{"compound": "substitution step from [Mo(OH)4(H2O)2] + C2H4O2 to [Mo(C2H3O2)(OH)3(H2O)2] + H2O in water", "system": "ligand, in any protonation state: acetate", "method": "LC-ωPBE-D3(BJ)/SMD//B3LYP-D4 with no outer waters", "remark": "not checked against measurements, and ωB97M-V/SMD's mean absolute error on binding constants is 9.3 log units", "log_10 K (25 °C)": 5.7}
{"compound": "VN (vanadium nitride)", "space_group": "Fm-3m", "system": "in tension along [100], other stresses relaxed", "method": "r2SCAN", "remark": "in r2SCAN the structure is unstable, or nearly so, even before it's strained; run without spin, though a magnetic state lies lower at the highest stress", "ε_trans along [010] at ε_axial = +1% [%]": -0.2, "ε_trans along [010] at ε_axial = +2.5% [%]": -0.5, "ε_trans along [010] at ε_axial = +5% [%]": -0.9, "ε_trans along [010] at ε_axial = +7.5% [%]": -1.4, "ε_trans along [010] at ε_axial = +10% [%]": -1.8, "ε_trans along [010] at ε_axial = +12.5% [%]": -2.1}
{"compound": "Hf", "space_group": "P6_3/mmc", "system": "Ga diffusion by exchange with a vacancy, on Hf's site, paired with a vacancy of Hf", "method": "r2SCAN", "remark": "not checked against measurements", "migration barrier within the (001) plane [eV]": 0.90, "upper-bound activation energy for migration in three dimensions [eV]": 1.04, "E_saddle,max (solute hops) − E_min (solute–vacancy pair) [eV]": 0.82, "solute–vacancy binding enthalpy at 0 K (positive when the pair is bound) [eV]": 0.06}
{"compound": "GaP (gallium phosphide)", "system": "(Si(Ga) + Vac(P)) complex, charge 0, atom: P with 1 Si at 2.32 Å and 3 Ga at 2.36 to 2.38 Å, 2.3 Å from the defect", "method": "r2SCAN ΔSCF", "remark": "such values missed their lab check, which had only other elements; one k-point can split like atoms by about 0.3 eV", "change in phosphorus 2p binding energy from its perfect-crystal value [eV]": 0.07, "initial-state contribution to the P 2p core-level shift relative to the perfect crystal [eV]": 0.10, "final-state contribution to the P 2p core-level shift relative to the perfect crystal [eV]": -0.03}
{"compound": "reaction of the SiCN model cluster Si(CH3)(NH2)2-NHSiH3 with HF2⁻ and NH4⁺ in water that breaks the Si–N bond", "system": "3 further explicit waters, etchant at 1 mol/L, its parts already together, associative path", "method": "ωB97M-V/SMD//B3LYP-D4", "remark": "this method missed its lab check", "electronic energy of the post-reaction complex with respect to the separated reactants [kJ mol⁻¹]": -121.9}
{"compound": "Si0.5Ge0.5(100) with each Si–Ge dimer capped by OH at Si and H at Ge, alternating sides along the row", "system": "etch step (*Ge)2(*GeH)Si(OH) + H2O(g) → (*Ge)2Si(OH)2 + *GeH2 (H2O breaking the Si-Ge dimer bond), at the Si that starts bonded to O at 1.66, Ge at 2.39, Ge at 2.39 and Ge at 2.46 Å, whose 2.46 Å bond breaks, 1.22 nm² cell", "method": "RPBE//r2SCAN+rVV10", "remark": "r2SCAN+rVV10 missed its lab check on barriers; one random arrangement of the alloy", "E(TS) − E(adsorbed reactants) [eV]": 1.51, "energy of the transition state with respect to the infinitely separated reactants [eV]": 1.23, "reverse activation energy [eV]": 1.49}
{"compound": "glassy phosphosilicate network of composition Si32P4O74 with 0.125 P atoms per Si", "system": "reaction P-O + H2S → P-SH + H-O of one molecule with one P-O bond, at one 1.55 Å bond picked as typical, with the attacked P bonded to 4 O, and the leaving O to 1 P and 1 Si at an angle of 152° to the bond", "method": "r2SCAN+rVV10", "remark": "this method missed its lab check on reaction energies; the glass is a bond-switching model", "energy of reaction from the separated gas molecule and glass, negative when energetically favored [eV]": 0.71}
{"compound": "B atom occupying an Ru site in amorphous Ru80P20", "system": "mean over sites", "method": "RPBE on r2SCAN geometries", "remark": "not checked against measurements; a learned potential made the glass; some hops differ from the host atom's; sites were chosen for an easy hop of the host's atom", "energy gained on bringing a Ru vacancy from far away to a neighbouring site [eV]": 0.04}